{"formula": "trigonal GaB5P3As3", "sg": "#156", "xc": "PET-OMat-S (machine-learned potential)", "minimum optical phonon frequency ω_min at the Γ point (imaginary modes negative) [1/cm]": 59.53}
{"formula": "tetragonal TlAlSb2", "sg": "#115", "xc": "PBEsol", "minimum optical phonon frequency ω_min at the Γ point (imaginary modes negative) [1/cm]": 34.48}
{"formula": "hexagonal HfAl", "sg": "#187", "xc": "PBEsol", "minimum optical phonon frequency ω_min at the Γ point (imaginary modes negative) [1/cm]": 146.5}
{"formula": "orthorhombic AgCuHgI4", "sg": "#16", "case": "+0.8% biaxial strain in the (100) plane", "xc": "SevenNet-l3i5 (machine-learned potential)", "minimum optical phonon frequency ω_min at the Γ point (imaginary modes negative) [1/cm]": 27.26}